Computed values

Crystal & Space group & System & Method & Remark & E$_{form}$ [eV] \\
\hline
FeRh4 & I4/mmm & neutral N interstitial, 25-atom cell, Rh-rich & LDA & not the ground state; doubtful: it includes the strain energy of another functional's geometry & -0.85 \\